Calculated properties

Compound  Space group  System  Functional  Formation energy [eV]
MgZnO2  P63mc  neutral Zn vacancy, 32-atom cell, from the pure elements  SevenNet-l3i5 (machine-learned potential)  5.49